{"compound": "uncovered (10-10) surface of hexagonal wurtzite-type ZnO", "system": "ordered monolayer of the sulfonic acid C4H10O3S (R-SO3H → RSO3* + H*, R = butyl, H* on a surface anion), Γ = 2.98 molecules nm⁻², 1/cell", "method": "rev-vdW-DF2", "remark": "this kind of calculation missed its lab check", "molecular layer thickness, taken as the vertical distance from the uncoated surface's top atom to the layer's top atom, H not counted [angstrom]": 5.4}
{"compound": "interstitial Pt in amorphous Ta39Al14N47", "system": "geometry-optimized from the largest cavities, site average", "method": "r²SCAN", "remark": "a learned potential made the glass", "Bader charge of Pt at the saddle point of the lowest-barrier hop [e]": -1.65, "volume enclosed by the zero-flux surfaces around Pt at the lowest-barrier hop's saddle point [Å³]": 23.7, "local magnetic moment of Pt at the transition state of the lowest-barrier jump [μB]": 0, "nearest-neighbor distance of Pt at the saddle point of the lowest-barrier hop [angstrom]": 2.36}
{"compound": "an O vacancy with added NH near the interface of amorphous Al2O3 on amorphous SiO2", "system": "1.2 Å into the amorphous Al2O3 from interface 1", "method": "HISS", "remark": "one site in one model; a nearby site is lower; a lower state of another sort isn't counted; includes a wider rearrangement of the stack; a lower structure may be missing; the passivant doesn't stay bonded at the defect; not checked against measurements", "E_B vs. free NH radical, positive if bound, constant charge +2 [eV]": 2.07, "binding energy with respect to the gas-phase NH radical (positive when bound) for a Fermi level in the middle of the amorphous Al2O3 band gap [eV]": 4.85}
{"compound": "interstitial Si near the interface of SiO2 on Si3N4", "system": "1.8 Å into the amorphous SiO2 from interface 1, bonded to 1 N + 2 O + 1 Si at charge +2, bonded to 2 O + 2 Si at charge 0", "method": "HISS", "remark": "one site in one model; a metastable level in HSE06; includes a wider rearrangement of the stack; the defect moves or rebonds away from this site; not converged with the cell's size; the same calculation in HSE06 missed its lab check", "(+2/+1) charge transition level above the VBM of amorphous Si3N4 [eV]": 2.35}
{"compound": "N2H4 adsorbed on Ge(100)-(2×1), with one Cl on each dimer atom", "system": "coverage 0.78 per nm², intact", "method": "r2SCAN+rVV10", "Bader charge on the adsorbate (net, positive for electron loss) [e]": 0.25, "ΔE_vac on adsorption [eV]": -0.43}
{"compound": "single adsorbed copper atom on (111)-oriented silver strained 1.5% in biaxial tension", "method": "r2SCAN+rVV10", "distance to the closest Ag atom at the energetically most favorable site [angstrom]": 2.52, "adatom z coordinate at its ground-state site, with the clean surface's topmost atom at z = 0 [angstrom]": 1.83, "Bader charge at the lowest-energy site [e]": 0.04, "unsigned Hirshfeld spin moment of the adatom in its ground-state adsorption site [μB]": 0.00, "ΔE_hcp-fcc [eV]": 0.010}
{"compound": "a 4-atom Re cluster on monolayer MoS2", "system": "unreacted with the surface", "method": "HSE06+D3(BJ)//r2SCAN+rVV10", "remark": "the same calculation in r2SCAN+rVV10 missed its lab check; rests on an intact structure that is metastable against reacting with the surface", "heaped or upright minus flat-lying energy difference [eV]": -1.58}
{"compound": "beta-silicon nitride", "system": "P substitutional on Si paired with a Ge substitutional on Si (PSi–GeSi), defect charge 0, electron spin 1/2, point symmetry ~C1", "method": "HSE", "remark": "this charge is never the stable one", "N↑ − N↓ summed over all Ge atoms [electrons]": 0.37, "N↑ − N↓ summed over all N atoms [electrons]": 0.46, "N↑ − N↓ summed over all P atoms [electrons]": 0.05, "N↑ − N↓ summed over all Si atoms [electrons]": 0.12}
{"compound": "gas-phase elimination of an atomic chlorine anion from ZrCl3(NiPr2)⁻ to leave ZrCl2(NiPr2)", "method": "ωB97M-V//ωB97X-D3(BJ)", "remark": "not checked against measurements", "energy of dissociation at 0 K [eV]": 2.60}
{"compound": "(110) surface of silicon with every outermost atom terminated by a single hydrogen atom", "system": "etch step (*Si)(*SiH)2Si(NH2) + HF(g) → (*Si)(*SiH)SiF(NH2) + *SiH2 (HF breaking the Si-Si chain bond), A_cell = 1.25 nm²", "method": "transition-state theory on HSE06-D3(BJ)//r2SCAN+rVV10 with a ωB97M-V cluster correction", "remark": "r2SCAN+rVV10 missed its lab check on barriers", "log₁₀[r(1 Torr, 25 °C)/s⁻¹] for reaction from the gas phase (r per free site)": -25.3, "log₁₀[r(1 Torr, 250 °C)/s⁻¹] for reaction from the gas phase (r per free site)": -13.4, "log₁₀[r(1 Torr, 600 °C)/s⁻¹] for reaction from the gas phase (r per free site)": -7.0, "log10 of the rate constant in s⁻¹ for passage from the adsorbed state through the TS at 25 °C": -22.3, "log10 of the rate constant in s⁻¹ for passage from the adsorbed state through the TS at 250 °C": -7.4, "log10 of the rate constant in s⁻¹ for passage from the adsorbed state through the TS at 600 °C": 0.5}
{"compound": "gaseous ErB6C6H36N3, the monomer of Er2(C2H12B2N)6 (C2H12B2N has SMILES [BH3-][N+]([BH3-])(C)C)", "system": "from the crystal with space group Pna21, 4 formula units per primitive cell, an ordered model of a disordered crystal", "method": "rev-vdW-DF2", "magnitude of the molecular dipole [D]": 0.02}
{"compound": "bixbyite indium oxide", "system": "F substitutional on O paired with a C substitutional on O (FO–CO), charge 0, spin 1/2, about C1 symmetry, nucleus: C with 4 In at 2.11 to 2.33 Å, part of the defect and with the most spin", "method": "DD-PBE0 on HSE06 geometries", "remark": "this charge is never the stable one", "isotropic ¹³C hyperfine coupling constant [MHz]": 40.8, "axial component b of the carbon-13 hyperfine tensor (A∥ = a + 2b) [MHz]": 55.3, "Voronoi atomic spin population ρ [electrons]": 0.683}
{"compound": "rupture of the silicon–carbon bond of the low-k organosilicate model compound Si(OH)3-CH3 by the HF2⁻ anion in an aqueous medium", "system": "plus 4 explicit H2O, etchant conc. 1 M, proceeding associatively", "method": "B3LYP-D4/C-PCM", "remark": "this method missed its lab check", "Gibbs free energy at 25 °C of the upper point relative to the lower point (points taken from the ωB97M-V barrier) [kJ/mol]": 177.1}
{"compound": "O3(a) → O2(a) + O(a) on the Ru(10-15) surface with a preadsorbed oxygen density of 8.9 atoms/nm²", "system": "slab cell with a surface area of 1.35 nm²", "method": "r2SCAN+rVV10//rev-vdW-DF2", "remark": "the same calculation in rev-vdW-DF2 missed its lab check on clean surfaces' barriers; the layer rearranges into a higher form than its reference, and a lower one may exist; the search may have missed a lower arrangement of the layer; the barrier may be far too high, as the top wasn't joined to the reactant; no saddle, as the path falls straight to the products", "peak energy of the proposed pathway relative to the adsorbed products at infinite separation [eV]": 3.08}
{"compound": "a-In–Ga–Zn–O with cation ratio In:Ga:Zn = 4:1:1", "system": "hydroxyl's O at interstitial H (charge +1)", "method": "r2SCAN ΔSCF", "remark": "a learned potential made the glass; without the cell's charged background, about 0.2 eV higher per unit of positive charge; some sites aren't minima in HSE06; some sites include a lasting rearrangement of the glass", "avg. ΔBE(O 1s) (11 sites bonded to 3 In, vs. mean O BE of the defect-free film) [eV]": 1.65}
{"compound": "bare CoSi2(111), ending in a Si-Co-Si trilayer", "system": "intact adsorbed WOCl4, coverage 0.91 per nm²", "method": "r2SCAN on r2SCAN+rVV10 geometries", "remark": "partly dissociated, with a bond stretched by over 18%; at best metastable, as a reacted form is lower", "Φ (with adsorbate) [eV]": 5.39}
{"compound": "a-In–Ga–Zn–O with cation ratio In:Ga:Zn = 10:1:1", "system": "O atom (neighbours In at 2.16 Å (which has 5 O), In at 2.30 Å (6 O), In at 2.30 Å (4 O), In at 2.40 Å (5 O), In at 2.48 Å (5 O); 2.68 Å from the defect) at an O vacancy holding one H (charge 0; as H on metal; the missing O was bonded to 2 In and 1 Ga; nearest metals Ga at 2.1 Å, In at 2.4 Å, In at 2.8 Å, In at 3.2 Å and In at 3.5 Å)", "method": "HSE06 on r2SCAN geometries", "remark": "a learned potential made the glass; it may ionize in a larger cell; this form is never the stable one in HSE06", "s-orbital spin population in the atom's PAW sphere [electrons]": 0.006, "p contribution to the atom's net spin in its projector augmented-wave (PAW) sphere [electrons]": 0.042}
{"compound": "an α-In2Se3-type monolayer of Ga2Te3", "system": "relaxed from a polar start, fourfold metal below and sixfold above", "method": "LDA", "remark": "not checked against measurements; rough, as the gap is nearly or fully closed; the polar form is unstable; another form is lower than the polar one", "VBM relative to the vacuum level above [eV]": -5.225, "conduction band edge E_c relative to the vacuum level on the upper side [eV]": -5.143}
{"compound": "amorphous GaZnO_x (Ga/Zn = 2/1)", "system": "Zn atom (bonded to 4 O at 1.94 to 2.03 Å), sample 5, generated by quenching, no defect introduced", "method": "r²SCAN", "remark": "such values missed their lab check; a learned potential made the glass", "QCC C_Q for Zn-67 [MHz]": 10.9, "asymmetry parameter of the nuclear quadrupole interaction": 0.02}
{"compound": "second transition state in the aqueous cleavage of the Si-O bond of Si(OSiH3)(OH)2-OH (a cluster model of SiO2) by two HF", "system": "3 further explicit waters, etchant at 1 mol/L, its parts already together, associative path; at this point: 3 H transfers", "method": "ωB97M-V/SMD//B3LYP-D4", "Wiberg index of the scissile Si–O bond to the leaving group": 0.68, "intrinsic atomic orbital (IAO) charge on the Si center [e]": 1.93, "intrinsic atomic orbital (IAO) charge of the departing oxygen [e]": -0.87}
{"compound": "amorphous Al2O3 with an amorphous ZrO2 overlayer", "system": "O atom (bonded to 2 Al at 1.79 to 1.98 Å and 1 Zr at 2.04 Å; 4.8 Å from the defect's centre; 0.2 Å into the amorphous Al2O3 from the interface) at an O vacancy (charge 0; 0.9 Å into the amorphous Al2O3 from the interface) in a stack", "method": "r2SCAN ΔSCF on HSE06 geometries", "remark": "atoms' shifts narrowly missed their lab check; one small model of the interface; includes a wider rearrangement of the stack", "O 1s core-level shift relative to the same atom in the defect-free structure [eV]": 0.14}
{"compound": "AlN (aluminum nitride)", "system": "vacant Al site paired with a Sc substitutional on Al (VAl–ScAl), charge -1, spin 1, about Cs symmetry, nucleus: N with 2 Al at 1.79 Å and 1 Sc at 1.96 Å, 3.29 Å from the atom with the most spin", "method": "PBEsol on HSE06 geometries", "isotropic ¹⁴N hfcc [MHz]": 5.05, "¹⁴N anisotropic hyperfine constant b (A∥ = a + 2b) [MHz]": 4.78, "quadrupolar coupling constant C_Q for nitrogen-14 [MHz]": -1.76, "Voronoi atomic spin population ρ [electrons]": 0.222}
{"compound": "InP (indium phosphide)", "system": "Fe substitutional on In (FeIn), charge -1, spin 2, about D2d symmetry, nucleus: P with 4 In at 2.56 to 2.57 Å, 6.42 Å from the atom with the most spin, mean of 8 alike", "method": "PBEsol on HSE06 geometries", "remark": "a mean over unlike nuclei or directions; another electronic state than HSE06's", "Voronoi atomic spin population ρ [electrons]": 0.011}
{"compound": "HfZrO4 (HZO)", "space_group": "Pc", "system": "Ti substitutional on Hf paired with a C substitutional on O (TiHf–CO), polar orthorhombic phase, Hf and Zr in alternate (001) planes, charge +2, on the O site with 2 Hf at 2.04 to 2.13 Å and 1 Zr at 2.17 Å, atom: O with 1 C at 1.46 Å, 1 Ti at 2.03 Å, 1 Zr at 2.35 Å and 1 Hf at 2.64 Å, 1.5 Å from the defect", "method": "r²SCAN", "ground-state partial charge on oxygen from Bader analysis [e]": -1.20, "Bader charge difference Δq of O (defective minus pristine crystal) [e]": 0.12}